Computed values

1. silicon dangling bond with three carbon back bonds near the interface between SiO2 and the polar surfaces of 4H-SiC, 0.8 Å into the 4H-SiC from interface 1, the Si face, (0001), of 4H-SiC against SiO2, total charge 0, reaction: Si-H → bare Si + H in a nearby bond: r²SCAN + transition-state theory with a kT/h prefactor (remark: one path at one site in one model; the bonds that change differ from those named; a lower spin state wasn't relaxed; the same calculation in HSE06 missed its lab check) log10 of the zero-point-corrected reverse rate per second (at 125 °C) -10.6, log10 of the zero-point-corrected reverse rate per second (at 400 °C) -0.8
2. regular O site near the interface between amorphous InGaZnO4 and amorphous SiO2 on top of it, model 2, 3.4 Å into the amorphous InGaZnO4 from interface 2, total charge +1, reaction: O-H → H on another O, sought towards the channel's middle: r²SCAN + transition-state theory with a kT/h prefactor (remark: one path at one site in one model; the products have a lower arrangement; not checked against measurements) log10 of the zero-point-corrected reverse rate per second (at 125 °C) 1.3, log10 of the zero-point-corrected reverse rate per second (at 400 °C) 6.3
3. Si dangling bond back-bonded to two O atoms and one Si atom near the SiO2/Si0.75Ge0.25(110) interface (Si0.75Ge0.25 strained to Si), 1.4 Å into the amorphous SiO2 from interface 1, total charge 0, reaction: Si-H + HF → Si-F + H2: HISS + transition-state theory with a kT/h prefactor (remark: one path at one site in one model; the products have a lower arrangement; not checked against measurements) log10 of the zero-point-corrected reverse rate per second (at 125 °C) -15.2, log10 of the zero-point-corrected reverse rate per second (at 400 °C) -3.5
4. near-interface Si dangling bond (back bonds: 2 Si, 1 O) in HfSiO4 on Si(001), 0.6 Å into the Si from interface 2, the lower (001) face of Si against HfSiO4, total charge +1, reaction: Si-H + H on an anion → bare Si + H2: r²SCAN + transition-state theory with a kT/h prefactor (remark: one path at one site in one model; the same calculation in HSE06 missed its lab check) log10 of the zero-point-corrected reverse rate per second (at 125 °C) 10.4, log10 of the zero-point-corrected reverse rate per second (at 400 °C) 11.7
5. intact Hf–O bond near the amorphous HfO2/amorphous InGaZn4O7 interface, 0.9 Å into the amorphous HfO2 from interface 1, total charge 0, reaction: Hf-O + H2 → Hf-H + H-O: HSE06 + transition-state theory with a kT/h prefactor (remark: one path at one site in one model; not checked against measurements) log10 of the zero-point-corrected reverse rate per second (at 125 °C) 2.2, log10 of the zero-point-corrected reverse rate per second (at 400 °C) 6.8
6. Si dangling bond (back-bonded to two Ge and one O) near the HfO2/SiO2/Si0.75Ge0.25(001) interface with Si0.75Ge0.25 strained to Si, 0.4 Å into the Si0.75Ge0.25 from interface 4, the lower (001) face of Si0.75Ge0.25 against SiO2, total charge 0, reaction: Si-H + H2O → Si-OH + H2: r²SCAN+rVV10 + transition-state theory with a kT/h prefactor (remark: one path at one site in one model; the products have a lower arrangement; not checked against measurements) log10 of the zero-point-corrected reverse rate per second (at 125 °C) -5.0, log10 of the zero-point-corrected reverse rate per second (at 400 °C) 2.6
7. Si DB with three O nearest neighbours near the Si(001)/SiO2 interface (model #4), 3.3 Å into the amorphous SiO2 from interface 1, total charge 0, reaction: Si• + H2 → Si-H + H: HSE06 + transition-state theory with a kT/h prefactor (remark: one path at one site in one model; the products have a lower arrangement; this method missed its lab check) log10 of the zero-point-corrected reverse rate per second (at 125 °C) 10.4, log10 of the zero-point-corrected reverse rate per second (at 400 °C) 11.7